Simulation summary

Within r²SCAN, Hf2BiN (hafnium bismuth nitride) in #194 is found to have a mean atomic volume of 17.6 Å^3/atom. tricopper silicide in #194 was studied in r²SCAN, where its mass density equals 7.82 g/cm3, its signed distance to the hull of all other phases (positive above) equals 23 meV/atom, its cohesive energy equals 4.14 eV/atom and its total DOS at the Fermi energy equals 0.25 per eV per atom.